Computed values

r2SCAN run on Sn₃Gd [#123], -1% uniaxial strain along [110] finished: net magnetic moment μ = 0.00 μB/atom
HLE17 run on NiGeO₃ [#63] finished: net magnetic moment μ = 0.40 μB/atom
mBEEF run on Ni₈CoFe₃ [#65], +1% biaxial strain in the (001) plane finished: net magnetic moment μ = 1.39 μB/atom
r2SCAN run on AlCo₆Ni [#123] finished: net magnetic moment μ = 1.38 μB/atom
PBEsol run on GaFe₂Ti [#123] finished: net magnetic moment μ = 0.19 μB/atom
mBEEF run on Ni₄Pt₂PdFe [#115] finished: net magnetic moment μ = 0.93 μB/atom
PBEsol run on RuCo3Ni [Imm2] finished: net magnetic moment μ = 0.00 μB/atom
r²SCAN+SOC run on PtMn₃ [#221], spins parallel (remark: doubtful) finished: net magnetic moment μ = 2.40 μB/atom